Calculated properties

formula; symmetry; system; expt.; method; remark; static dielectric constant
Sr2TaNbF14; Pm; -0.75% biaxial strain in the (001) plane; -; r2SCAN meta-GGA; -; 8.4
rhombohedral AlLaO₃; R3̄c, #167; -3% biaxial strain in the (0001) plane; unstrained AlLaO3 (perovskite, R-3c): static permittivity 23; SG4; -; 26.0
K2NaP; F-43m; -; -; DFT (PBEsol); doubtful; 18.3
AgYS₂; P2/m, #10; -; -; r2SCAN meta-GGA; -; 15.6
Mg2Cd3Se2Te3; Imm2; -; -; r2SCAN meta-GGA; -; 9.0
RbTlSe; R3m; on the lattice of RbTlS; -; DFT (PBEsol); -; 9.6
ZnSnMg₂O₄; Pmm2, #25; -; -; DFT (PBEsol); -; 27.8
TlCs₃F₄; R3m, #160; -; -; r²SCAN+D3(BJ)-ATM; -; 7.7
MgB₂GeN₄; I4̄2m, #121; at 4 GPa; -; r2SCAN meta-GGA; -; 11.0
InGaP2; Cmmm; at 1.5 GPa; -; DFT (PBEsol); doubtful; 12.2
Th2NAsO; P3m1; +1.5% biaxial strain in the (0001) plane; -; r²SCAN+D3(BJ)-ATM; -; 25.6
IrRbNaKH₆; F4̄3m, #216; -; -; r2SCAN meta-GGA; doubtful: two programs disagree under PBEsol; 18.8
TiCu₃LiTe₄; P4̄3m, #215; +4.5% biaxial strain in the (111) plane, other dimensions held; -; DFT (PBEsol); -; 10.6
SnSrO₃; Cmcm, #63; +1.6% uniaxial strain along [100], other dimensions held; unstrained SnSrO3 (perovskite, Pnma): static permittivity 18 (ceramic, 293 K, at 1 MHz); DFT (PBEsol); -; 13.4
KHCl2; R-3m; on the lattice of TlHCl2; -; DFT-LDA; -; 6.6
MgCa₂O₃; Immm, #71; at 1.5 GPa; -; DFT (PBEsol); -; 30.3
beta-SrGeP₂O₈; -; -0.5% uniaxial strain along [010]; -; r2SCAN meta-GGA; -; 10.5
CdGeTeO₆; P312, #149; -; -; DFT (PBEsol); -; 11.3
SrB2ZrS3O3; P1; -; -; r2SCAN meta-GGA; -; 12.1
ZrZnCu₂Se₄; I4̄2m, #121; -; -; DFT (PBEsol); doubtful; 13.4
Cs2Ga2SeTe3; C2; -; -; r2SCAN meta-GGA; -; 10.3
Mg₃BeSe₂Te₂; Pmm2, #25; -; -; r2SCAN meta-GGA; -; 8.3
HfZnCu₂S₄; I4̄2m, #121; +1.6% biaxial strain in the (001) plane; -; DFT (PBEsol); doubtful; 11.3
Cs₂HOCl; P2₁/m, #11; -; -; DFT (PBEsol); -; 8.2